Simulation summary

Formula  Space group  System  Functional  Remark  Result
TiNiGa(11-20)  P-62m  terminated by Ti over 3 Ni  r2SCAN meta-GGA  -  work function 4.00 eV
Y2ZnSe4  Fd-3m  Se on Zn's site, in the growth that favours it most  r²SCAN+rVV10 with HSE06 band edges  further charges may be stable  formation energy with Fermi level in mid gap 1.65 eV